Simulation summary

Formula, Symmetry, System, Functional, Remark, Result
Si2N2O, #36, "manganese replacing silicon, lowest-energy structure taken separately for each charge", HSE06, the supercell may bias an open shell's anisotropy; not checked against measurements, "ΔE_f (q = -1, E_F = E_VBM) at a hydrostatic volume change ΔV/V_0 = -1.5% 133 meV; ΔE_f (q = -1, E_F = E_VBM) at a hydrostatic volume change ΔV/V_0 = +1.5% -138 meV; formation energy at -2% (001) biaxial strain relative to the unstrained crystal, charge state -1, Fermi level at the valence band maximum 344 meV; formation energy at +2% (001) biaxial strain relative to the unstrained crystal, charge state -1, Fermi level at the valence band maximum -410 meV; formation energy change ΔE_form at the VBM for defect charge -1 (uniaxial stress ∥ [100], -1% strain) 75 meV; formation energy change ΔE_form at the VBM for defect charge -1 (uniaxial stress ∥ [100], +1% strain) -90 meV"
w-GaN:Sc with Sc at 16.7% of cation sites, -, "(0001) film biaxially strained by -2%, one Ga40Sc8N48 SQS, P reversal in 48 f.u., lowest path found, path unconstrained", PBEsol, not checked against measurements, energy barrier for polarization reversal 106.9 meV per formula unit